Q³ α-cristobalite SiO₂(101) surface (4.9 SiOH nm⁻²), those unreacted O-H bonds that were held in place (3 per cell) around the step O-H* + HfBr4 → O-HfBr3* + HBr, 1.6 nm² surface cell
functional: finite-field PBEsol
remark: not checked against measurements; each bond is taken as a local mode
summed IR stretch intensity (before the step, E ⊥ surface): 23 km/mol

SiCl₄* dissociation to SiCl₃* + Cl* over I-precovered (5.9 nm⁻²), Si-terminated C54-TiSi₂(111), supercell area of 1.36 nm²
functional: harmonic transition-state theory on r²SCAN+rVV10//rev-vdW-DF2
remark: the same calculation in rev-vdW-DF2 missed its lab check on clean surfaces' barriers; the layer has a lower arrangement that the search missed; the barrier may be too high, as the path starts above the reactants' lowest state; the layer rearranges into a higher form than its reference, and a lower one may exist; DFT didn't follow the whole path; may be too fast, as any rise to the separated fragments isn't counted
log10 of the forward rate coefficient in s⁻¹ at 200 °C: -10.3
log10 of the forward rate coefficient in s⁻¹ at 300 °C: -6.4
log10 of the forward rate coefficient in s⁻¹ at 400 °C: -3.6
log10 γ (reaction probability per gas-phase collision with the surface, no blocking by the layer, 300 °C): -19.3

the reaction Ru(tmm)(CO)3* → Ru(CO)3* + tmm* on Al-terminated RuAl(100) precovered with 3.1 CH3CH(CH2)CH3 per nm², 1.61 nm² cell, tmm: trimethylenemethane
functional: harmonic transition-state theory on RPBE//rev-vdW-DF2
remark: only an estimate, as no saddle converged; may be too fast, as any rise to the separated fragments isn't counted
log10 γ (reaction probability per gas-phase collision with the surface, no blocking by the layer, 300 °C): -45.8

N diffusion along the Σ17 (530)[001] symmetric tilt grain boundary in bcc Mo
functional: RPBE
remark: the same calculation in r2SCAN missed its lab check
Q ∥ [001] (incl. any defect formation): 1.19 eV
Q ∥ [35̄0] (incl. any defect formation): 1.19 eV
activation energy in the easiest direction minus the bulk value: 0.51 eV
activation energy of the triple product sδD_gb minus that of bulk diffusion (easiest direction): -1.28 eV

hydroxylated m-HfO₂(001) with 7.6 bridging OH/nm², band of the bend of OH bonded to two Hf and Mo (the lower in wavenumber of 2 such; one mode per cell) at the reacting site after the step O-H* + MoO2Cl2 → O-MoO2Cl* + HCl, 1.1 nm² surface cell
functional: r²SCAN+rVV10
remark: not checked against measurements; the product may have lower forms; less sure, as it couples to atoms that were held
surface-normal component of the infrared intensity per cell: 11 km/mol

*CH₃OH → *CH₃O + *H on CO*-precovered Ir(211), 9.1 CO* nm⁻², supercell area of 1.09 nm²
functional: RPBE//rev-vdW-DF2
remark: not checked against measurements
reaction energy E_rxn, non-interacting separate adsorbates: 0.64 eV

chlorinated α-Al₂O₃ (0001) surface with 5.1 terminal Cl and 5.1 bridging OH groups per square nanometre, reaction O-H* + Zr(NMe2)4 → O-Zr(NMe2)3* + HNMe2 (first ligand exchange), 1.37 nm² supercell
functional: transition-state theory on RPBE//r²SCAN+rVV10
remark: r2SCAN+rVV10 missed its lab check on barriers; a higher saddle may lie on the way; a lower path may exist
log₁₀ of the first-order rate constant for crossing the barrier from an intermediate, in s⁻¹, at 100 °C: -54.7
log₁₀ of the first-order rate constant for crossing the barrier from an intermediate, in s⁻¹, at 200 °C: -40.4
log₁₀ of the first-order rate constant for crossing the barrier from an intermediate, in s⁻¹, at 300 °C: -31.1
log₁₀ of the first-order rate constant for crossing the barrier from an intermediate, in s⁻¹, at 400 °C: -24.6

clean Co(0001) surface, surface Co atom (bonded to 9 Co, and to Mo of the adsorbate; 0.1 Å below the adsorbate-free surface's top heavy atom) beside the adsorbed product of the step MoO2Cl2 → MoO2Cl* + Cl*, adsorption density 1.19 nm⁻²
functional: r²SCAN ΔSCF on r²SCAN+rVV10 geometries
remark: its lab check passed, but had no case like this; its calibration, in a metal, may not carry over; the product may have lower forms; about the mean of a spin-split line
Co 2p3/2 core-level binding energy relative to EF (calibrated against one experimental peak): 778.58 eV

orthorhombic ZrSi₂ in Cmcm, bound He–vacancy pair, with the vacancy on the Si site,, vacancy-trapped He, energetically preferred among inequivalent Si sites, 4 Zr and 6 Si nearest neighbours, vacancy creation counted, relative to He gas, extracted Si to the pure element
functional: PBEsol on rescaled r²SCAN geometries
remark: not checked against measurements
heat of solution without zero-point correction: 2.54 eV
solution energy including r2SCAN zero-point energy: 2.60 eV

silicon-rich hydrogenated amorphous silicon nitride (SiN:H) with 13% H (modelled as Si52N56H16), reaction Si-Si + H2 → Si-H + H-Si of one molecule with one Si-Si bond, at one 2.6 Å bond picked for a low transition state, with the attacked Si bonded to 2 N and 2 Si, and the leaving Si to 1 N and 3 Si at angles of 109°, 112° and 126° to the bond
functional: transition-state theory on r²SCAN+rVV10
remark: not checked against measurements; the glass is a bond-switching model; other bonds change too; may be several orders of magnitude too high; no tunnelling or back reaction
log₁₀ k (k in s⁻¹, from the reactant complex, 25 °C): -13.8
log10 of the rate in s⁻¹, normalized per bond, at the equilibrium gas loading for 1 bar and 25 °C: -16.9

reaction Ni(tmeda)(C2H5)Cl* → Ni(tmeda)Cl* + C2H5* on Al-terminated NiAl(100), tmeda: tetramethylethylenediamine
functional: rev-vdW-DF2
remark: this method puts whole depositions too far uphill; a bond is so stretched that an adsorbate may be little more than its pieces; a pose with a barely broken bond is lower
reaction energy E_rxn, non-interacting separate adsorbates: -2.61 eV

HCOOH* → CHOH* + O* step on the (0001) facet of Ru precovered with 1.3 DMBD per nm², 1.59 nm² cell, dmbd: 2,3-dimethylbutadiene
functional: r²SCAN+rVV10//rev-vdW-DF2
remark: the same calculation in rev-vdW-DF2 missed its lab check on clean surfaces' barriers; any barrier to entering the layer is left out
apparent activation energy relative to the gas-phase reactant: -0.36 eV

nickel at a Σ3 (112)[11̄0] symmetrical tilt grain boundary in face-centered cubic aluminum, interstitially segregated, 2.56 solute atoms per square nanometre
functional: r²SCAN + Landauer transport
remark: this method missed its lab check on pure metals' clean boundaries; the solute changed the boundary's structure; may not be converged
change in specific resistance relative to the clean grain boundary: 0.142 fΩ m²
AR: 0.480 fΩ m²
R̄: 40.5 %
Landauer–Büttiker conductance per unit area: 0.8428 ×10¹⁵ S/m²

bare bixbyite Y2O3(111), ligand transfer O* + COF2 → O-COF* + F*, which hands F to a top Y atom (originally bonded to 5 O), 1.94 nm² cell
functional: transition-state theory on rev-vdW-DF2//r²SCAN+rVV10
remark: not checked against measurements; a higher saddle may lie on the way; the saddle covers only a later part of the step
common logarithm of the elementary-step rate constant in s⁻¹ at 150 °C, referenced to the adsorbed state: 5.2
common logarithm of the elementary-step rate constant in s⁻¹ at 250 °C, referenced to the adsorbed state: 6.8
common logarithm of the elementary-step rate constant in s⁻¹ at 350 °C, referenced to the adsorbed state: 7.9

AlH(CH₃)₂* → AlH(CH₃)* + CH₃* on Br-precovered, Al-terminated Al₃Ta(110) (7.2 Br/nm²), supercell area of 1.4 nm²
functional: harmonic transition-state theory on RPBE//rev-vdW-DF2
remark: the surface itself rearranges; the layer rearranges into a lower form than its reference; the layer has a lower arrangement that the search missed; counts from the reactant's rearranged layer; the top may be too high, as its layer is in a higher form than the reactant's; may include a further rebuilding of the surface
log10 of the forward rate coefficient in s⁻¹ at 200 °C: 0.7
log10 of the forward rate coefficient in s⁻¹ at 300 °C: 2.6
log10 of the forward rate coefficient in s⁻¹ at 400 °C: 3.9

H/Si(100)-(2×1) at 1 ML coverage (one H on each dimerized Si), those unreacted Si-H bonds that were held in place (7 per cell) around the step Si-H* + SiPh(OMe)3 → Si-SiPh(OMe)2* + MeOH, 1.2 nm² surface cell
functional: finite-field PBEsol
remark: not checked against measurements; the product may have lower forms; each bond is taken as a local mode
total integrated IR intensity of their stretching bands after the step (out-of-plane polarization): 70 km/mol